DFT results

Task: estimate the DFT-r2SCAN result for wurtzite-derived Mg2N3Sb (Cmc2_1, #36).
Answer: mean high-frequency relative permittivity 4.985 and long-wavelength refractive index n∞ averaged over polarisation directions 2.233

Task: estimate the DFT-PBEsol result for Cd2Hg3S8Zn3 (P3m1, #156) (remark: doubtful).
Answer: lattice thermal conductivity κL along c at room temperature 1.014 W/(m·K)

Q: What does DFT-PBEsol give for Mg5STe4 (I-4m2, #119)?
A: The softest optical mode frequency at q = 0 (negative if unstable) is 37.47 1/cm, the mean high-frequency relative permittivity is 5.467, the lattice thermal conductivity (κxx + κyy + κzz)/3 at room temperature is 5.343 W/(m·K), the κph(300 K) perpendicular to the c axis is 6.143 W/(m·K), the average lattice thermal conductivity of the isotopically pure crystal at room temperature is 5.484 W/(m·K) and the long-wavelength refractive index n∞ averaged over polarisation directions is 2.338.

Q: What does DFT-r2SCAN give for rocksalt barium telluride (Fm-3m, #225) (under biaxial strain of -1.5% in the (001) plane)?
A: The crystal density is 5.130 g/cm3, the average nearest-neighbor distance is 3.478 Å, the minimum first-shell distance around Ba is 3.478 Å, the distance from barium to the furthest atom in its first coordination sphere is 3.545 Å and the out-of-plane strain normal to (001) is 0.399 %.
Experiment gives unstrained BaTe (Fm-3m) a density of 5.13 g/cm³ (298 K).